Relaxed structures from a DFT study of these cases:
- bis(acetylacetonato)dioxomolybdenum adsorbed on a full inhibitor layer of aniline (bound by aniline + OH* → C6H6N* + H2O; 4.5 per nm²) on amorphous Al2O3 with 7.2 OH per nm²
- the reaction [C6H5N]H* + MoO2(acac)2 → [C6H5N]MoO2(acac)* + Hacac (MoO2(acac)2 = bis(acetylacetonato)dioxomolybdenum) at a full inhibitor layer of aniline (bound by aniline + OH* → C6H6N* + H2O; 4.5 per nm²) on amorphous Al2O3 with 7.2 OH per nm²
- the reaction O-H* + MoO2(acac)2 → O-MoO2(acac)* + Hacac (MoO2(acac)2 = bis(acetylacetonato)dioxomolybdenum) at a full inhibitor layer of aniline (bound by aniline + OH* → C6H6N* + H2O; 4.5 per nm²) on amorphous Al2O3 with 7.2 OH per nm²
- bis(acetylacetonato)dioxomolybdenum adsorbed on a full inhibitor layer of aniline (bound by aniline + OH* → C6H6N* + H2O; 4.5 per nm²), less one molecule per cell, on amorphous Al2O3 with 7.2 OH per nm²
- the reaction [C6H5N]H* + MoO2(acac)2 → [C6H5N]MoO2(acac)* + Hacac (MoO2(acac)2 = bis(acetylacetonato)dioxomolybdenum) at a full inhibitor layer of aniline (bound by aniline + OH* → C6H6N* + H2O; 4.5 per nm²), less one molecule per cell, on amorphous Al2O3 with 7.2 OH per nm²
- the reaction O-H* + MoO2(acac)2 → O-MoO2(acac)* + Hacac (MoO2(acac)2 = bis(acetylacetonato)dioxomolybdenum) at a full inhibitor layer of aniline (bound by aniline + OH* → C6H6N* + H2O; 4.5 per nm²), less one molecule per cell, on amorphous Al2O3 with 7.2 OH per nm²

They can include metastable forms and reference structures, such as a clean host or a free molecule. Learned potentials proposed many of the starting structures, and made any amorphous part.

A slab (Al36C40H53MoN5O62), relaxed in r2SCAN+rVV10 with the first 52 atoms held:
197
Lattice="10.3634 0 0 -0.0736 10.699 0 0 0 35" pbc="T T F"
H 0.559 4.656 6
H 9.607 0.713 6.199
H 5.632 10.403 6.731
O 0.467 5.129 6.829
O 9.748 10.666 6.761
H 9.216 6.821 7.071
O 5.081 10.394 7.52
H 5.85 3.325 7.611
H 1.074 0.032 7.696
O 8.667 6.339 7.703
O 9.895 2.857 7.856
O 7.309 9.059 7.923
O 7.394 1.112 8.008
O 5.21 2.731 8.013
O 2.407 3.369 8.13
Al 9.449 4.684 8.081
Al 1.776 5.05 8.104
O 2.843 6.349 8.106
Al 8.641 10.293 8.097
O 1.708 0.529 8.281
Al 1.059 2.227 8.485
Al 5.694 1.061 8.626
O 7.882 4.029 8.639
O 9.609 8.793 8.656
Al 8.473 2.212 8.85
Al 5.698 9.097 8.78
Al 8.071 7.672 8.858
O 3.776 9.044 9.201
Al 3.864 3.176 9.336
O 0.419 4.942 9.326
O 9.387 0.712 9.424
Al 3.141 7.388 9.432
O 4.031 1.361 9.509
O 6.329 7.542 9.528
Al 2.936 10.63 9.5
O 5.972 10.427 9.972
Al 6.879 4.149 10.114
O 0.801 2.328 10.245
O 5.134 4.168 10.174
Al 10.305 8.272 10.16
O 1.593 7.613 10.329
O 9.011 7.104 10.36
O 7.605 2.534 10.503
O 2.728 4.054 10.619
Al 0.226 0.58 10.739
O 4.096 6.629 10.674
Al 0.954 4.024 10.781
O 1.936 10.629 10.955
O 7.274 5.504 11.122
Al 5.875 6.843 11.183
O 9.971 9.604 11.252
Al 4.009 4.947 11.604
Al 5.867 10.109 11.638
Al 8.895 5.932 11.712
O 10.071 4.552 11.955
Al 7.997 1.805 12.09
Al 1.992 7.285 12.081
O 9.72 1.313 12.206
O 6.368 8.459 12.218
O 4.38 10.561 12.502
O 6.871 0.529 12.594
O 2.492 5.664 12.566
O 5.243 5.957 12.614
O 0.284 7.426 12.662
Al 2.542 10.4 12.682
O 4.471 3.584 12.784
Al 10.098 9.124 12.904
O 7.57 3.112 13.147
O 2.741 8.549 13.063
O 2.313 1.423 13.324
O 8.634 5.924 13.518
O 0.872 10.243 13.532
Al 0.356 1.224 13.727
Al 3.512 2.541 13.809
Al 5.989 3.377 13.752
Al 9.736 4.346 13.825
Al 7.095 8.554 13.907
Al 5.41 0.239 14.022
O 8.842 8.576 13.978
Al 2.281 5.413 14.298
Al 5.161 6.18 14.311
O 0.264 2.889 14.362
O 5.089 1.92 14.492
O 0.581 5.517 14.54
Al 9.966 7.034 14.475
H 1.656 3.366 14.847
O 2.615 3.738 14.792
O 6.512 7.17 14.795
O 6.027 4.729 14.912
O 3.519 6.586 14.866
Al 2.878 8.343 14.943
O 4.005 9.904 14.906
O 6.676 10.04 14.854
O 9.385 0.891 14.968
Al 7.651 5.6 15.096
O 1.026 8.044 15.157
O 8.656 4.123 15.304
Al 8.098 0.059 15.832
Al 9.318 2.547 15.817
H 4.101 9.913 15.878
H 2.018 1.531 16.008
H 6.772 2.147 16.09
N 8.876 6.71 16.09
H 0.948 8.123 16.12
H 8.482 7.624 16.337
N 7.546 1.734 16.608
N 2.956 8.613 16.842
H 4.611 6.5 17.033
N 8.735 9.601 17.046
H 4.082 0.702 17.055
C 2.081 1.469 17.089
H 1.058 6.305 17.063
H 2.478 9.464 17.134
H 9.747 9.657 17.094
N 10.311 2.627 17.34
C 9.293 6.114 17.343
H 5.415 3.011 17.606
H 6.152 9.343 17.612
C 3.236 0.968 17.68
C 0.26 5.994 17.726
C 1.035 1.988 17.879
H 7.253 5.75 17.922
C 7.239 1.935 17.994
C 4.122 6.775 17.958
C 3.247 7.872 17.978
H 9.805 3.104 18.08
C 8.3 5.648 18.204
C 8.204 9.185 18.264
C 6.089 2.629 18.371
C 6.817 9.116 18.444
H 8.984 0.912 18.72
C 8.085 1.445 18.992
C 0.592 5.449 18.963
C 3.359 0.858 19.057
H 5.102 5.235 19.06
C 4.407 6.064 19.113
H 1.633 5.353 19.246
C 2.683 8.221 19.222
H 10.111 8.871 19.21
C 1.178 1.865 19.279
C 9.034 8.848 19.342
H 2.018 9.077 19.271
C 8.626 5.094 19.432
H 4.264 0.458 19.495
C 5.773 2.798 19.715
C 6.282 8.771 19.675
C 2.305 1.303 19.85
C 9.96 5.007 19.824
H 5.206 8.734 19.793
H 0.391 2.255 19.914
H 4.851 3.296 19.995
H 7.838 4.709 20.066
C 7.772 1.624 20.33
C 3.837 6.413 20.332
C 2.974 7.504 20.372
C 8.492 8.483 20.563
C 6.613 2.297 20.702
C 7.112 8.453 20.743
H 10.232 4.575 20.78
H 2.378 1.243 20.929
H 8.439 1.218 21.083
H 4.039 5.83 21.217
H 2.502 7.789 21.308
H 9.158 8.216 21.377
H 5.33 0.126 21.71
H 6.356 2.438 21.745
H 6.682 8.173 21.698
O 2.363 3.913 21.787
H 7.093 5.787 21.869
H 3.804 10.049 22.322
C 4.737 10.527 22.627
H 7.461 4.306 22.756
O 4.929 4.235 22.899
C 7.038 5.305 22.851
O 3.603 1.805 22.953
H 5.366 9.817 23.161
C 5.601 5.238 23.261
C 4.526 1.047 23.44
Mo 2.846 3.621 23.385
H 7.629 5.906 23.542
C 5.045 6.327 23.972
O 2.825 5.507 24.072
O 1.439 3.15 24.199
H 5.691 7.157 24.22
C 3.706 6.427 24.287
H 2.372 8.075 24.264
C 5.224 1.319 24.604
H 6 0.629 24.903
C 3.146 7.663 24.915
H 3.909 8.418 25.09
O 4.041 3.268 25.2
C 4.939 2.416 25.441
H 2.661 7.401 25.857
C 5.714 2.607 26.71
H 6.216 3.577 26.671
H 6.452 1.826 26.874
H 5.02 2.644 27.551

A slab (Al36C40H53MoN5O62), relaxed in r2SCAN+rVV10 with the first 52 atoms held:
197
Lattice="10.3634 0 0 -0.0736 10.699 0 0 0 35" pbc="T T F"
H 0.559 4.656 6
H 9.607 0.713 6.199
H 5.632 10.403 6.731
O 0.467 5.129 6.829
O 9.748 10.666 6.761
H 9.216 6.821 7.071
O 5.081 10.394 7.52
H 5.85 3.325 7.611
H 1.074 0.032 7.696
O 8.667 6.339 7.703
O 9.895 2.857 7.856
O 7.309 9.059 7.923
O 7.394 1.112 8.008
O 5.21 2.731 8.013
O 2.407 3.369 8.13
Al 9.449 4.684 8.081
Al 1.776 5.05 8.104
O 2.843 6.349 8.106
Al 8.641 10.293 8.097
O 1.708 0.529 8.281
Al 1.059 2.227 8.485
Al 5.694 1.061 8.626
O 7.882 4.029 8.639
O 9.609 8.793 8.656
Al 8.473 2.212 8.85
Al 5.698 9.097 8.78
Al 8.071 7.672 8.858
O 3.776 9.044 9.201
Al 3.864 3.176 9.336
O 0.419 4.942 9.326
O 9.387 0.712 9.424
Al 3.141 7.388 9.432
O 4.031 1.361 9.509
O 6.329 7.542 9.528
Al 2.936 10.63 9.5
O 5.972 10.427 9.972
Al 6.879 4.149 10.114
O 0.801 2.328 10.245
O 5.134 4.168 10.174
Al 10.305 8.272 10.16
O 1.593 7.613 10.329
O 9.011 7.104 10.36
O 7.605 2.534 10.503
O 2.728 4.054 10.619
Al 0.226 0.58 10.739
O 4.096 6.629 10.674
Al 0.954 4.024 10.781
O 1.936 10.629 10.955
O 7.274 5.504 11.122
Al 5.875 6.843 11.183
O 9.971 9.604 11.252
Al 4.009 4.947 11.604
Al 5.865 10.109 11.639
Al 8.895 5.935 11.712
O 10.07 4.553 11.954
Al 7.995 1.806 12.089
Al 1.99 7.286 12.082
O 9.719 1.316 12.202
O 6.367 8.46 12.219
O 4.379 10.556 12.51
O 6.87 0.528 12.594
O 2.492 5.664 12.565
O 5.242 5.957 12.614
O 0.281 7.425 12.66
Al 2.539 10.398 12.682
O 4.471 3.583 12.787
Al 10.097 9.123 12.904
O 7.568 3.114 13.145
O 2.735 8.548 13.072
O 2.316 1.42 13.325
O 8.632 5.923 13.518
O 0.868 10.246 13.532
Al 0.355 1.229 13.719
Al 3.513 2.539 13.814
Al 5.988 3.373 13.755
Al 9.735 4.348 13.821
Al 7.094 8.557 13.908
Al 5.413 0.235 14.027
O 8.84 8.573 13.974
Al 2.279 5.411 14.294
Al 5.16 6.182 14.311
O 0.272 2.896 14.353
O 5.089 1.915 14.495
O 0.58 5.52 14.539
Al 9.961 7.034 14.478
H 1.656 3.367 14.846
O 2.616 3.74 14.794
O 6.509 7.172 14.794
O 6.023 4.729 14.914
O 3.516 6.582 14.87
O 4.027 9.87 14.92
O 6.686 10.047 14.859
O 9.385 0.907 14.958
Al 2.872 8.336 14.958
Al 7.648 5.596 15.093
O 1.019 8.045 15.162
O 8.657 4.12 15.301
Al 8.111 0.069 15.831
Al 9.333 2.553 15.818
H 2.002 1.46 15.95
H 4.151 9.871 15.889
N 8.863 6.706 16.089
H 0.922 8.146 16.121
H 6.803 2.172 16.159
H 8.466 7.619 16.328
N 7.586 1.738 16.646
H 4.118 0.704 16.943
N 2.942 8.599 16.866
C 2.128 1.494 17.028
H 1.036 6.275 17.048
N 8.792 9.612 17.01
H 4.323 6.291 17.073
H 2.523 9.485 17.147
H 9.8 9.72 17.069
N -0.004 2.652 17.319
C 9.273 6.123 17.349
H 6.225 9.178 17.54
C 3.31 1.026 17.591
H 5.527 3.05 17.732
C 0.24 5.991 17.724
C 1.123 2.07 17.833
C 7.334 1.926 18.046
H 7.229 5.819 17.955
C 3.924 6.666 18.006
C 3.181 7.86 18.014
H 9.862 3.13 18.066
C 8.276 5.698 18.228
C 8.276 9.143 18.215
C 6.895 8.973 18.373
C 6.218 2.648 18.468
H 9.078 0.852 18.71
C 3.507 1.01 18.964
C 8.199 1.403 19.011
C 0.57 5.471 18.971
H 4.792 5.08 19.124
C 1.344 2.049 19.227
H 1.613 5.369 19.24
C 4.186 5.976 19.178
H 10.187 8.99 19.194
C 2.702 8.306 19.266
C 9.115 8.849 19.296
H 2.137 9.232 19.317
H 4.426 0.623 19.382
C 8.601 5.177 19.471
C 6.375 8.541 19.584
H 5.304 8.425 19.687
C 2.5 1.523 19.773
C 5.955 2.81 19.825
C 9.936 5.069 19.847
H 0.571 2.44 19.878
H 5.055 3.326 20.135
H 7.812 4.852 20.137
C 7.937 1.573 20.362
C 3.716 6.431 20.406
C 2.966 7.606 20.433
C 8.591 8.405 20.496
C 7.217 8.247 20.65
H 2.615 1.512 20.848
C 6.811 2.274 20.778
H 10.193 4.649 20.814
H 8.616 1.136 21.085
H 3.946 5.894 21.32
H 9.265 8.197 21.317
O 0.333 0.109 21.432
H 2.595 8.008 21.37
H 6.807 7.893 21.588
H 5.213 10.09 21.56
H 6.608 2.402 21.834
H 0.864 6.357 22.492
C 4.956 9.944 22.615
H 2.574 4.22 22.772
H 4.784 8.879 22.763
O 2.608 10.135 22.753
C 3.788 0.016 22.914
Mo 0.601 0.112 23.103
O 0.252 8.82 23.233
H 5.81 10.29 23.198
C 3.895 1.374 23.297
O 1.573 1.855 23.301
H 9.677 6.437 23.299
H 4.884 1.795 23.408
C 2.812 2.216 23.409
C 0.39 6.506 23.467
C 2.993 3.683 23.627
H 4.041 3.952 23.742
O 9.513 0.667 23.782
C 0.731 7.872 23.962
H 0.706 5.725 24.154
H 2.432 3.991 24.511
C 1.494 8.071 25.099
O 1.373 10.423 25.101
H 1.85 7.202 25.633
C 1.756 9.348 25.635
H 3.415 10.068 26.74
C 2.515 9.477 26.922
H 2.791 8.515 27.345
H 1.908 10.034 27.637

A slab (Al36C40H53MoN5O62), relaxed in r2SCAN+rVV10 with the first 52 atoms held:
197
Lattice="10.3634 0 0 -0.0736 10.699 0 0 0 35" pbc="T T F"
H 0.559 4.656 6
H 9.607 0.713 6.199
H 5.632 10.403 6.731
O 0.467 5.129 6.829
O 9.748 10.666 6.761
H 9.216 6.821 7.071
O 5.081 10.394 7.52
H 5.85 3.325 7.611
H 1.074 0.032 7.696
O 8.667 6.339 7.703
O 9.895 2.857 7.856
O 7.309 9.059 7.923
O 7.394 1.112 8.008
O 5.21 2.731 8.013
O 2.407 3.369 8.13
Al 9.449 4.684 8.081
Al 1.776 5.05 8.104
O 2.843 6.349 8.106
Al 8.641 10.293 8.097
O 1.708 0.529 8.281
Al 1.059 2.227 8.485
Al 5.694 1.061 8.626
O 7.882 4.029 8.639
O 9.609 8.793 8.656
Al 8.473 2.212 8.85
Al 5.698 9.097 8.78
Al 8.071 7.672 8.858
O 3.776 9.044 9.201
Al 3.864 3.176 9.336
O 0.419 4.942 9.326
O 9.387 0.712 9.424
Al 3.141 7.388 9.432
O 4.031 1.361 9.509
O 6.329 7.542 9.528
Al 2.936 10.63 9.5
O 5.972 10.427 9.972
Al 6.879 4.149 10.114
O 0.801 2.328 10.245
O 5.134 4.168 10.174
Al 10.305 8.272 10.16
O 1.593 7.613 10.329
O 9.011 7.104 10.36
O 7.605 2.534 10.503
O 2.728 4.054 10.619
Al 0.226 0.58 10.739
O 4.096 6.629 10.674
Al 0.954 4.024 10.781
O 1.936 10.629 10.955
O 7.274 5.504 11.122
Al 5.875 6.843 11.183
O 9.971 9.604 11.252
Al 4.009 4.947 11.604
Al 5.867 10.11 11.638
Al 8.895 5.933 11.711
O 10.071 4.552 11.954
Al 7.997 1.806 12.089
Al 1.993 7.283 12.08
O 9.719 1.312 12.206
O 6.369 8.46 12.22
O 4.38 10.562 12.502
O 6.87 0.53 12.596
O 2.493 5.663 12.567
O 5.244 5.957 12.614
O 0.284 7.425 12.661
Al 2.543 10.4 12.68
O 4.473 3.584 12.785
Al 10.099 9.123 12.903
O 7.572 3.113 13.147
O 2.741 8.548 13.062
O 2.313 1.423 13.324
O 8.634 5.924 13.516
O 0.873 10.242 13.531
Al 0.358 1.224 13.724
Al 3.513 2.541 13.81
Al 5.991 3.377 13.754
Al 9.733 4.344 13.822
Al 7.096 8.556 13.908
Al 5.413 0.239 14.023
O 8.843 8.576 13.977
Al 2.281 5.413 14.299
Al 5.163 6.181 14.311
O 0.262 2.889 14.358
O 5.09 1.919 14.494
O 0.581 5.515 14.539
Al 9.967 7.033 14.473
O 2.619 3.74 14.797
O 6.513 7.171 14.796
H 1.664 3.369 14.859
O 6.028 4.73 14.913
O 3.52 6.585 14.866
Al 2.879 8.342 14.941
O 4.011 9.898 14.905
O 6.68 10.042 14.857
O 9.388 0.889 14.968
Al 7.653 5.601 15.096
O 1.027 8.043 15.156
O 8.656 4.123 15.305
Al 8.102 0.06 15.834
Al 9.325 2.548 15.813
H 4.111 9.903 15.877
H 2.017 1.507 15.987
H 6.778 2.15 16.108
N 8.878 6.711 16.088
H 0.946 8.123 16.118
H 8.487 7.626 16.335
N 7.556 1.734 16.617
N 2.959 8.612 16.842
H 4.093 0.698 17.021
H 4.582 6.473 17.041
N 8.741 9.6 17.046
C 2.094 1.466 17.069
H 1.062 6.31 17.056
H 2.488 9.468 17.13
H 9.754 9.658 17.097
N 10.329 2.63 17.331
C 9.298 6.113 17.338
H 5.435 3.006 17.642
H 6.158 9.349 17.604
C 3.255 0.973 17.653
C 0.266 5.997 17.72
C 1.058 1.997 17.863
H 7.26 5.738 17.917
C 7.264 1.933 18.007
C 4.101 6.763 17.965
C 3.242 7.873 17.98
H 9.83 3.115 18.071
C 8.307 5.642 18.199
C 8.207 9.184 18.262
C 6.118 2.625 18.398
C 6.819 9.119 18.438
H 9.018 0.911 18.713
C 3.394 0.881 19.03
C 8.122 1.442 18.995
C 0.6 5.451 18.955
H 5.056 5.214 19.076
C 4.375 6.055 19.125
H 1.641 5.359 19.238
C 2.681 8.235 19.222
H 10.11 8.854 19.211
C 1.219 1.896 19.263
C 9.032 8.839 19.342
H 2.027 9.101 19.266
C 8.637 5.085 19.424
H 4.304 0.486 19.462
C 5.817 2.791 19.747
C 6.279 8.775 19.666
C 2.352 1.341 19.829
C 9.97 5.006 19.817
H 5.203 8.741 19.782
H 0.439 2.296 19.901
H 4.898 3.287 20.038
H 7.852 4.693 20.057
C 7.823 1.618 20.337
C 3.808 6.417 20.341
C 2.96 7.52 20.376
C 8.486 8.476 20.561
C 6.668 2.29 20.723
C 7.105 8.455 20.737
H 10.245 4.575 20.773
H 2.437 1.3 20.909
H 8.5 1.212 21.082
H 3.997 5.833 21.229
H 2.491 7.815 21.309
H 9.148 8.204 21.377
H 5.305 0.148 21.66
H 6.672 8.176 21.691
H 6.423 2.426 21.77
H 7.026 5.788 21.785
O 2.289 3.921 21.901
H 3.785 10.079 22.296
C 4.731 10.541 22.585
H 7.447 4.353 22.719
C 7.012 5.349 22.789
O 4.912 4.271 22.895
O 3.623 1.823 22.973
H 5.366 9.815 23.089
C 5.59 5.276 23.244
C 4.556 1.052 23.421
H 7.616 5.987 23.433
Mo 2.869 3.622 23.466
C 5.048 6.357 23.975
O 2.847 5.506 24.162
H 5.693 7.194 24.204
C 3.721 6.441 24.342
O 1.525 3.121 24.364
H 2.339 8.05 24.385
C 5.295 1.306 24.563
H 6.072 0.604 24.83
C 3.167 7.669 24.988
H 3.918 8.448 25.103
O 4.162 3.266 25.217
C 5.06 2.404 25.417
H 2.753 7.41 25.964
H 6.538 3.469 26.497
C 5.906 2.588 26.64
H 6.543 1.73 26.844
H 5.264 2.794 27.497

A slab (Al36C34H48MoN4O63), relaxed in r2SCAN+rVV10 with the first 52 atoms held:
186
Lattice="10.3634 0 0 -0.0736 10.699 0 0 0 35" pbc="T T F"
H 0.559 4.656 6
H 9.607 0.713 6.199
H 5.632 10.403 6.731
O 0.467 5.129 6.829
O 9.748 10.666 6.761
H 9.216 6.821 7.071
O 5.081 10.394 7.52
H 5.85 3.325 7.611
H 1.074 0.032 7.696
O 8.667 6.339 7.703
O 9.895 2.857 7.856
O 7.309 9.059 7.923
O 7.394 1.112 8.008
O 5.21 2.731 8.013
O 2.407 3.369 8.13
Al 9.449 4.684 8.081
Al 1.776 5.05 8.104
O 2.843 6.349 8.106
Al 8.641 10.293 8.097
O 1.708 0.529 8.281
Al 1.059 2.227 8.485
Al 5.694 1.061 8.626
O 7.882 4.029 8.639
O 9.609 8.793 8.656
Al 8.473 2.212 8.85
Al 5.698 9.097 8.78
Al 8.071 7.672 8.858
O 3.776 9.044 9.201
Al 3.864 3.176 9.336
O 0.419 4.942 9.326
O 9.387 0.712 9.424
Al 3.141 7.388 9.432
O 4.031 1.361 9.509
O 6.329 7.542 9.528
Al 2.936 10.63 9.5
O 5.972 10.427 9.972
Al 6.879 4.149 10.114
O 0.801 2.328 10.245
O 5.134 4.168 10.174
Al 10.305 8.272 10.16
O 1.593 7.613 10.329
O 9.011 7.104 10.36
O 7.605 2.534 10.503
O 2.728 4.054 10.619
Al 0.226 0.58 10.739
O 4.096 6.629 10.674
Al 0.954 4.024 10.781
O 1.936 10.629 10.955
O 7.274 5.504 11.122
Al 5.875 6.843 11.183
O 9.971 9.604 11.252
Al 4.009 4.947 11.604
Al 5.859 10.112 11.642
Al 8.899 5.921 11.705
O 10.064 4.533 11.954
Al 8.001 1.803 12.089
Al 1.999 7.284 12.079
O 9.722 1.303 12.223
O 6.357 8.46 12.223
O 4.373 10.56 12.522
O 6.861 0.541 12.587
O 2.486 5.659 12.561
O 5.249 5.953 12.61
O 0.283 7.419 12.644
Al 2.534 10.402 12.68
O 4.478 3.579 12.779
Al 10.102 9.123 12.897
O 2.73 8.557 13.069
O 7.601 3.109 13.168
O 2.311 1.417 13.347
O 8.626 5.902 13.507
O 0.874 10.234 13.539
Al 6.002 3.384 13.741
Al 0.34 1.201 13.759
Al 3.518 2.538 13.806
Al 9.707 4.321 13.834
Al 7.097 8.55 13.91
O 8.839 8.575 13.942
Al 5.414 0.229 14.034
Al 2.268 5.419 14.298
Al 5.17 6.188 14.307
O 0.224 2.864 14.402
Al 9.959 7.018 14.421
O 5.097 1.919 14.488
O 0.564 5.495 14.521
O 2.621 3.741 14.791
O 3.524 6.59 14.822
O 6.525 7.166 14.813
O 6.691 10.04 14.843
H 1.679 3.368 14.885
O 6.04 4.736 14.897
O 9.402 0.834 15.032
Al 2.863 8.338 14.952
O 4.061 9.848 14.955
Al 7.667 5.622 15.112
O 0.998 7.998 15.151
O 8.653 4.141 15.354
Al 9.295 2.531 15.831
Al 8.091 0.019 15.88
H 6.787 2.084 15.873
O 8.899 6.728 15.92
H 4.299 9.774 15.897
H 1.93 1.527 16.02
H 0.895 8.035 16.114
H 8.603 7.559 16.335
N 7.489 1.734 16.522
N 2.957 8.5 16.843
H 4.087 0.894 16.979
H 5.654 3.586 16.994
H 3.6 5.891 16.983
C 2.047 1.518 17.098
N 8.466 9.468 17.133
H 2.707 9.429 17.179
N 10.206 2.517 17.42
H 9.425 9.41 17.461
C 3.262 1.127 17.646
C 2.864 6.207 17.708
H 5.934 10.159 17.682
C 7.071 2.189 17.808
C 2.493 7.567 17.768
C 0.993 1.967 17.919
C 6.114 3.205 17.9
C 7.592 8.824 18.024
H 9.648 2.886 18.183
C 6.268 9.251 18.18
H 2.627 4.231 18.495
C 2.339 5.274 18.59
H 9.036 7.357 18.654
C 8.009 7.694 18.746
C 1.628 7.947 18.814
H 8.356 0.873 18.94
H 1.35 8.994 18.925
C 3.459 1.077 19.021
C 7.637 1.684 18.982
C 5.385 8.556 18.995
C 5.743 3.726 19.13
H 4.365 8.905 19.092
H 4.998 4.512 19.171
C 1.19 1.856 19.313
H 4.422 0.797 19.43
C 7.118 6.997 19.544
C 1.465 5.664 19.598
C 1.136 7.011 19.715
C 5.796 7.414 19.671
C 2.388 1.417 19.847
H 0.369 2.118 19.97
H 7.459 6.101 20.052
C 7.27 2.224 20.21
C 6.331 3.247 20.294
H 1.059 4.931 20.284
H 5.091 6.861 20.282
O 9.706 9.76 20.361
H 0.477 7.343 20.508
H 2.489 1.344 20.926
H 7.704 1.805 21.107
H 6.044 3.651 21.259
H 4.581 9.905 21.477
H 9.548 3.625 21.65
H 5.414 0.765 21.874
O 7.554 10.352 22.01
Mo 9.679 9.781 22.057
O 10.011 1.08 22.152
H 0.826 3.377 22.216
C 5.195 10.439 22.208
H 7.883 5.568 22.35
C 6.51 9.74 22.354
C 10.145 3.379 22.533
O 8.832 8.012 22.454
O 0.865 9.294 22.543
C 7.652 7.623 22.822
C 6.528 8.414 22.843
C 9.773 2.013 23.01
H 5.588 7.963 23.13
C 7.588 6.18 23.205
H 4.644 10.419 23.151
H 9.996 4.139 23.296
H 6.591 5.889 23.528
H 8.307 5.988 24.004
O 9.112 10.151 24.165
C 9.226 1.806 24.263
C 8.959 0.523 24.785
H 9.041 2.668 24.886
H 7.287 10.694 26.069
C 8.376 0.388 26.162
H 8.344 1.333 26.698
H 8.877 10.354 26.728
